Computed values

According to DFT-r2SCAN, kotulskite (palladium monotelluride) has a strongest Raman line of 98 cm-1. At the DFT-r2SCAN level, LaIn(AsO4)2 [I-4] shows a mean phonon frequency (La) of 149 cm-1, a mean phonon frequency (In) of 123 cm-1, a mean phonon frequency (As) of 322 cm-1 and a mean phonon frequency (O) of 456 cm-1. According to DFT-r2SCAN, KAsOF4 [P21/c] has a highest phonon frequency of 764 cm-1, a mean phonon frequency of 333 cm-1, a Debye temperature of the mean phonon frequency of 639 K, a widest phonon gap of 52 cm-1, a zero point energy of 61.9 meV/atom and an isochoric specific heat at 298 K of 0.660 J/(g K). According to r2SCAN+U and HSE06, CaWF5 [C2/c] has a highest polar longitudinal frequency of 625 cm-1.